First-principles data

According to r²SCAN, Co2C(100) surface (Pnnm) (4.3 Å film) (remark: doubtful: it includes the strain energy of another functional's geometry) has a surface energy of 2.26 J/m².

At the SevenNet-0 (machine-learned potential) level, Si2CGe (P3m1) (remark: doubtful: it relaxed to a cell whose proportions differ from the given one's by over 8%) shows a volume of 14.8 Å³ per atom.

At the WC level, a (100) film of WP (about 8 Å thick) shows a work function of 5.24 eV.

According to SCAN, substitutional Sb on the Ge site (next to 4 Ge) in Ge3Si (R3m) (1 in 21) has a calculated widest gap near the Fermi level of 0.450 eV and a calculated gap between filled and empty levels of 0.000 eV.

At the PW91 level, a sheet of BAs (P3m1) (4 layers) shows a mean electron mass of 0.29 electron masses.

At the PBEsol level, the (110) surface of FeCoMn2 (F-43m) (4.0 Å film) (remark: doubtful: it includes the strain energy of another functional's geometry) shows a surface energy of 2.74 J/m².

At the r2SCAN+D3(BJ)-ATM level, Pd3CuSn4 (P-3m1) shows a volume of 19.5 Å³ per atom.

At the PBEsol level, the (0001) surface of β-Si3N4 (P63/m) (5.8 Å film) shows an ionization potential of 6.23 eV.

According to PBE, ZrO2(100) surface (Pca21) (7.9 Å film) (remark: doubtful: a label or description may not fit the structure that was computed) has an ionization potential of 7.05 eV.

According to PBEsol, substitutional As on the Si site in Ti3C2Si MAX phase (1 in 8) has a substitution energy of -0.25 eV.

According to WC, a sheet of WNbTe2S2 (remark: doubtful) has a density of states within about 0.4 eV of the Fermi level of 0.499 states/eV per atom.

At the r²SCAN level, AlN (F-43m) shows a shear modulus (Hill average) of 132.2 GPa, a Young's modulus (Hill average) of 328.0 GPa, an elastic constant C11 of 307.9 GPa, an elastic constant C12 of 161.7 GPa, an elastic constant C44 of 196.5 GPa and a Poisson's ratio (Hill average) of 0.240. As measured, AlN (P63mc) has a shear modulus of 131 GPa, a Young's modulus of 345 GPa (bulk value) and a Poisson's ratio of 0.24 (ceramic, 298 K, hot-pressed).

According to PBEsol, a neutral Si vacancy in Li4Mg2SiSn (Cmm2) (32-atom cell, from the pure elements) has a defect formation energy of 1.77 eV.

At the WC level, substitutional Sn on the Al site (next to 1 As and 3 Sb) in Al6As2PSb3 (P31m) (1 in 18) shows a calculated widest gap near the Fermi level of 0.234 eV and a calculated gap between filled and empty levels of 0.000 eV.

According to PET-MAD-S 1.6 (machine-learned potential), Zn substituting for In (next to 1 As and 3 P) in In2B2AsP3 (Pm) (1 in 8) has a substitution energy of -0.48 eV.

At the PET-OMAD-S (machine-learned potential) level, TaNbMo2As8 (Cm) shows a bulk modulus of 137 GPa.

At the PBE level, substitutional N on the O site in FeCdO2 (R-3m) (12.5% N) shows a density of states within about 0.4 eV of the Fermi level of 0.570 states/eV per atom, a spin polarisation near the Fermi level of -84.51 %, a net spin moment of the cell of 17.12 μB and a largest spin moment on one atom of 3.694 μB.

According to PET-OMAD-S+D3(BJ) (machine-learned potential), a neutral Te antisite on the Se site in Cd2SeTe (P-4m2) (32-atom cell, from the pure elements) has a defect formation energy of 0.40 eV.

According to LDA, a (110) film of ScS (about 9 Å thick, with La for the outermost Sc) has a work function of 2.64 eV.

At the PET-OMAD-S (machine-learned potential) level, Si3GeSn2(010) surface (Cm) (4.1 Å film, hydrogen-capped) shows a surface energy relative to the bulk and H2 molecules of 0.234 J/m².

According to rev-vdW-DF2, a neutral S antisite on the Se site in WZrS3Se (P3m1) (24-atom cell, from the pure elements) has a defect formation energy of -0.66 eV.

According to PBE, a sheet of 2H-CdI2 (P-3m1) (2 layers) has an electron affinity of 3.90 eV.

According to HSE06@PBE, a neutral Si-on-Ge antisite (site 1 of 4) in Ge2Si3 (R3m) (40-atom cell) (remark: doubtful: the k-points may have missed a band edge, or a crossing of bands) has a calculated widest gap near the Fermi level of 1.169 eV and a calculated gap between filled and empty levels of 1.169 eV.

At the PBE level, Ag2O3(010) surface (Fdd2) (12.8 Å film) (remark: doubtful: it includes the strain energy of another functional's geometry) shows a surface energy of 0.96 J/m².